Simulation summary

We ran r2SCAN+U+rVV10 on RbMgCo2Br8 in P-1 and found that its magnetic moment is 0.00 μ_B/atom.
We ran r2SCAN meta-GGA on Rb$_{2}$CaPuO$_{6}$ in Fm$\bar{3}$m, no. 225 and found that its magnetic moment is 0.00 μ_B/atom.
We ran r2SCAN meta-GGA on Ti$_{2}$CuSn in P4/mmm, no. 123 and found that its magnetic moment is 0.00 μ_B/atom.
When Ba$_{2}$Cu$_{2}$PuS$_{5}$ in C2/m, no. 12 is calculated with r2SCAN meta-GGA, the magnetic moment is 0.00 μ_B/atom.
We ran r2SCAN meta-GGA on Ba$_{4}$GdPd$_{3}$O$_{12}$ in C2/m, no. 12 and found that its magnetic moment is 0.30 μ_B/atom.
When BaLaBiFeO$_{6}$ in Cm, no. 8 is calculated with r2SCAN+U, the magnetic moment is 0.41 μ_B/atom.
We ran r2SCAN meta-GGA on MnCo$_{2}$Pt$_{9}$ in P4/mmm, no. 123 and found that its magnetic moment is 0.90 μ_B/atom.
We ran r2SCAN meta-GGA on FrIrF$_{6}$ in C2/m, no. 12 and found that its magnetic moment is 0.00 μ_B/atom.
When Mg$_{16}$CoAl$_{12}$ in Cm, no. 8 is calculated with r2SCAN meta-GGA, the magnetic moment is 0.00 μ_B/atom.
When RbMgRuBr$_{6}$ in P312, no. 149 is calculated with r2SCAN+rVV10, the magnetic moment is 0.11 μ_B/atom.
We ran r2SCAN meta-GGA on V4Rh5In in P4/mmm and found that its magnetic moment is 0.00 μ_B/atom.
We ran r2SCAN meta-GGA on Y$_{4}$Au$_{2}$O in P2$_{1}$/m, no. 11 and found that its magnetic moment is 0.03 μ_B/atom.